DFT results

According to N12, a neutral Pt self-interstitial (Ptᵢ) in Ca₄Pt₃ (R3̄m) (28-atom cell) has a density of states within about 0.4 eV of the Fermi energy of 0.322 states/eV per atom.
According to HSE06, Cl substituting for N in rock-salt HfN (Fm-3m) (1 in 27) has a density of states within about 0.4 eV of the Fermi energy of 0.281 states/eV per atom.
According to r²SCAN, La₂Cr₄Si₃GeC₂ (I4mm) has a density of states within about 0.4 eV of the Fermi energy of 0.520 states/eV per atom, a spin polarization P close to the Fermi level of -5.18 % and a largest local magnetic moment (spin contribution) of 1.539 Bohr magnetons.
At the HSEsol level, Y₄Ga₂SnGe₃ (Cm) shows a volume of 21.8 A^3/atom.
At the GGA-PBEsol level, Te replacing I (Te_I) (1-fold site) in RbC₂N₂I₃ (Pmmn) (1 in 12) shows a net magnetic moment of the simulation cell (spin only) of 1 Bohr magnetons and a largest local magnetic moment (spin contribution) of 0.174 Bohr magnetons.
According to AM05, ZrCo₂Ni₄ (I4/mmm) has a density of states within about 0.2 eV of the Fermi energy of 1.147 states/eV per atom, a spin polarization P close to the Fermi level of -39.90 % and a largest local magnetic moment (spin contribution) of 1.354 Bohr magnetons.
At the HSE06 level, Au replacing Ti (Au_Ti) in corundum-type Ti₂O₃ (R3̄c) (6.25% Au) shows a density of states within about 0.4 eV of the Fermi energy of 0.165 states/eV per atom.
At the GGA-PBEsol level, AgCu₈ (R3̄) shows a compression modulus of 160 GPa.
At the MS0 level, BaIr (P63/mmc) shows a density of states within about 0.4 eV of the Fermi energy of 1.139 states/eV per atom.
At the r²SCAN level, neutral antisite Co on the Pt sublattice (Co_Pt) (next to 4 Co and 8 Pt) in MnCoPt₆ (P4/mmm) (32-atom cell) (remark: not the ground state; doubtful) shows a net magnetic moment of the simulation cell (spin only) of 34.49 Bohr magnetons.
According to r²SCAN, Ag₂PbMnCl₆ (R3̄) has a stiffness matrix element C44 of 10.30 GPa, a largest local magnetic moment (spin contribution) of 4.569 Bohr magnetons, a ν_H of 0.370, a v_L (polycrystal) of 3.161 km s⁻¹, a v_t (polycrystal) of 1.436 km s⁻¹ and a Debye temperature (elastic) of 162.7 K.
At the r2SCAN+D4 level, a neutral As vacancy defect (v_As) (site 2 of 2) in In₄NAs₃ (Amm2) (32-atom cell, from the pure elements) shows a ΔE_f of 1.31 eV.
According to r2SCAN+SOC, a (101̄0) slab of Mg₃La₃PdIn₂ (P6̄2m) (19.8 Å film) has a workfunction of 2.97 eV.
At the HSE06 level, a neutral N interstitial defect (Nᵢ) in TiIr₂In (P4/mmm) (32-atom cell) shows a density of states within about 0.4 eV of the Fermi energy of 0.295 states/eV per atom.
At the GGA-PBEsol level, neutral antisite Mo on the Ta sublattice (Mo_Ta) in TaNb₂W₄Mo (Pmmm) (32-atom cell) shows a density of states within about 0.4 eV of the Fermi energy of 0.501 states/eV per atom.
At the PBEsol+D3(BJ) level, K₂TlPO₄ (I4̄2m) shows a calculated electronic band gap of 3.08 eV.